Computed values

| crystal | system | functional | remark | result |
|---|---|---|---|---|
| Pb-doped monoclinic HfO2 (P21/c) with Pb on 6.25% of cation sites and charge-compensating vacancies on 3.12% of O sites | stress-free, Hf30Pb2O62 SQS supercell, one configuration | HSE06 on r2SCAN+rVV10 geometries | not checked against measurements | calculated band gap (counting any defect levels) 4.14 eV |
| polar orthorhombic (Pca21) Hf0.5Zr0.5O2 with Gd on 6.25% of the cation sites and compensating vacancies on 1.56% of the O sites | (111) film at -3% biaxial strain, one quasi-random Hf15Zr15Gd2O63 cell | HSE06 on r2SCAN+rVV10 geometries | not checked against measurements; 4f levels left out | calculated band gap (counting any defect levels) 4.85 eV |
| Sr3Hf2O7 in the Ruddlesden-Popper structure | (001) layer biaxially strained by -2%, C2/c space group | r2SCAN+rVV10 | not checked against measurements | calculated band gap 4.88 eV |
| Y-doped polar orthorhombic ZrO2 (Pca2₁) with Y on 6.25% of cation sites and charge-compensating vacancies on 1.56% of O sites | ε = -1% (biaxial), (111) film, Zr30Y2O63 SQS supercell, uniform P reversal, spacer and polar layers trading places | HSE06 on r2SCAN+rVV10 geometries | - | calculated band gap (at the transition state) 5.11 eV |
| wurtzite AlN alloyed with Mg and Ta at 25% and 12.5% of the cation sites, respectively | (0001)-oriented film at -1% biaxial strain, single Al30Mg12Ta6N48 special quasirandom structure | DFT-LDA | the same calculation in HSE06 missed its lab check | calculated band gap (counting any defect levels) 1.55 eV |
| P42/nmc HfO2 containing 3.12 cation% La, 3.12 cation% Sc and compensating vacancies on 1.56% of O sites | stress-free, Hf30LaScO63 SQS supercell, one configuration | HSE06 hybrid DFT | not checked against measurements; the tetragonal cell is distorted, and is tetragonal only on average | calculated band gap (counting any defect levels) 5.89 eV |
| rutile TiO2 supercell (8 formula units) containing 1 oxygen vacancy and 1 Ca substituting for Ti | lowest-energy arrangement identified, zero stress, space group Cm (No. 8) | r2SCAN+rVV10 | not checked against measurements | calculated band gap 2.77 eV |
| rock-salt MgO with 2 Be for Mg in 16 formula units | one quasi-random cell, (001) film clamped to the lattice of NbN, space group P1 | HSE06 on r2SCAN+rVV10 geometries | not checked against measurements | calculated band gap 5.78 eV |
| Sr-doped monoclinic Hf0.5Zr0.5O2 (P21/c) with Sr on 3.12% of cation sites and charge-compensating vacancies on 1.56% of O sites | on a (001) polar-phase template at -2% epitaxial strain, in its own energetically favored orientation, one Zr16Hf15SrO63 quasirandom configuration | HSE06 on r2SCAN+rVV10 geometries | not checked against measurements | calculated band gap (counting any defect levels) 5.38 eV |
| wurtzite AlN with Sc on 8.33% of the cation sites | (0001) film at -2% biaxial strain, one quasi-random Al44Sc4N48 cell | DFT-LDA | the same calculation in HSE06 missed its lab check | calculated band gap (counting any defect levels) 4.31 eV |
| polar orthorhombic (Pca21) ZrO2 with N on 3.12% of the anion sites and compensating vacancies on 1.56% of the O sites | (001) film at 0% biaxial strain, Zr32O61N2 cell | HSE06 on r2SCAN+rVV10 geometries | not checked against measurements | calculated band gap (counting any defect levels) 4.64 eV |
| orthorhombic Pbcn HfO2 | coherent with the (101) plane of the polar phase at +2% biaxial strain, in its own most stable orientation | DFT-LDA | not checked against measurements | calculated band gap 5.04 eV |
| a parallel bilayer of HfS2 in AbC BcA stacking | sites lettered from the bottom, anions in capitals | HSE06 on r2SCAN+rVV10 geometries | not checked against measurements | calculated band gap 1.95 eV |
| Al0.75Sc0.25N in the flat-layer P6_3/mmc-type hexagonal structure (planarity imposed), 2.08% of cation sites occupied by Lu | stress-free, Al35Sc12LuN48 SQS supercell, one configuration | DFT (PBEsol) | the same calculation in HSE06 missed its lab check | calculated band gap (counting any defect levels) 1.75 eV |
| SrHfO3 perovskite | (110) layer biaxially strained by 0%, P-1 space group | DD-PBE0 on r2SCAN+rVV10 geometries | not checked against measurements | calculated band gap 6.38 eV |
| polar orthorhombic HfO2 with Ce substituting for 12.5% of the cations | stress-free, Hf28Ce4O64 SQS supercell, one configuration | DFT (PBEsol) | not checked against measurements | calculated band gap (counting any defect levels) 2.02 eV |
| monoclinic (P21/c) ZrO2 with Ce on 12.5% of the cation sites | stress-free, one quasi-random Zr28Ce4O64 cell | r2SCAN meta-GGA | not checked against measurements | calculated band gap (counting any defect levels) 2.37 eV |
| rutile TiO2 with 1 O replaced by N and 1 interstitial hydrogen in a supercell of 16 formula units | lowest-energy arrangement identified, zero stress, space group Cm (No. 8) | r2SCAN+rVV10 | not checked against measurements; the rutile cell can't hold a distortion that may lower it | calculated band gap 2.29 eV |
| w-Al0.75Sc0.25N:La with La at 4.17% of cation sites | σ = 0, Al34Sc12La2N48 SQS (one configuration), lowest path found for P reversal of 48 f.u., no constraint on the path | HSE06 on r2SCAN+rVV10 geometries | - | calculated band gap (at the transition state) 3.97 eV |
| R3c-LiTaO3, 180° wall on (10-10) | the X wall | r2SCAN+rVV10 | not checked against measurements | calculated band gap (of a single domain, on the supercell's k-mesh) 4.38 eV; calculated band gap (with the walls, on the supercell's k-mesh) 4.00 eV; valence band edge relative to a single domain's 0.04 eV; conduction band edge relative to a single domain's -0.35 eV |
| zinc blende GaN with Ca on 16.7% of the cation sites and Ta on 8.33% of the cation sites | stress-free, one quasi-random Ga36Ca8Ta4N48 cell | HSE06 on r2SCAN+rVV10 geometries | this method missed its lab check | calculated band gap (counting any defect levels) 1.77 eV |
| polar orthorhombic (Pca21) Hf0.5Zr0.5O2 with Ca on 3.12% of the cation sites and compensating vacancies on 1.56% of the O sites | (001) film at +2% biaxial strain, one quasi-random Zr16Hf15CaO63 cell | HSE06 on r2SCAN+rVV10 geometries | not checked against measurements | calculated band gap (counting any defect levels) 5.05 eV |
| TiO2/SnO2 superlattice (rutile phase, (001) stacking) | 1 and 3 cation planes in turn, stress-free, space group Cmmm | DD-PBE0 on r2SCAN+rVV10 geometries | not checked against measurements | calculated band gap 3.90 eV |
| Ca-doped polar orthorhombic ZrO2 (Pca2₁) with Ca on 3.12% of cation sites and charge-compensating vacancies on 1.56% of O sites | ε = -1% (biaxial), (111) film, Zr31CaO63 SQS supercell, uniform P reversal, spacer and polar layers trading places | HSE06 on r2SCAN+rVV10 geometries | - | calculated band gap (at the transition state) 5.24 eV |
| Gd,Ti-codoped polar orthorhombic (Pca2_1) HfO2 with Gd on 6.25% and Ti on 3.12% of the cation sites and compensating vacancies on 1.56% of the O sites | unstressed, one Hf29Gd2TiO63 SQS, uniform polarization inversion, SA-type oxygen displacement across the cation planes, Pbcm structure on the path | HSE06 on r2SCAN+rVV10 geometries | 4f levels left out | calculated band gap (at the transition state) 4.48 eV |
| antipolar orthorhombic (Pbca) Hf0.25Zr0.75O2 doped with 6.25 cat.% Ge | stress-free, Zr23Hf7Ge2O64 SQS supercell, one configuration | HSE06 on r2SCAN+rVV10 geometries | not checked against measurements | calculated band gap (counting any defect levels) 5.04 eV |
| a 4-layer stack of BN in Ab Ba Ac Ca stacking | sites lettered from the bottom, anions in capitals | HSE06 on r2SCAN+rVV10 geometries | not checked against measurements | calculated band gap 5.54 eV |
| bulk wurtzite Zn0.67Mg0.33O | ordered alloy with zigzag chains of the rarer cation, stress-free | HSE06 on r2SCAN+rVV10 geometries | not checked against measurements | calculated band gap 3.45 eV |
| the 180° domain wall on (010) in polar orthorhombic (Pca21) Hf0.5Zr0.5O2 | with the tetragonal pattern reversed and the polar layers in register, which is locally Pbca, cations ordered in planes that alternate along c, at +2% biaxial strain across the polar axis | HSE06 on r2SCAN+rVV10 geometries | not checked against measurements | calculated band gap (of a single domain, on the supercell's k-mesh) 5.59 eV; calculated band gap (with the walls, on the supercell's k-mesh) 5.51 eV; valence band edge relative to a single domain's -0.01 eV; conduction band edge relative to a single domain's -0.09 eV |
| P21/c monoclinic phase of ZrO2 with Sn dopants occupying 3.12% of cation sites | stress-free, Zr31SnO64 SQS supercell, one configuration | HSE06 hybrid DFT | not checked against measurements | calculated band gap (counting any defect levels) 5.18 eV |
| wurtzite GaN with Mg on 18.8% of the cation sites and compensating vacancies on 6.25% of the N sites | stress-free, one quasi-random Ga39Mg9N45 cell | DFT (PBEsol) | the same calculation in HSE06 missed its lab check | calculated band gap (counting any defect levels) 0.60 eV |
| wurtzite AlN with La on 8.33% of the cation sites, with the dopants confined to every second basal plane | stress-free, Al44La4N48 cell | HSE06 on r2SCAN+rVV10 geometries | this method missed its lab check | calculated band gap (counting any defect levels) 4.03 eV |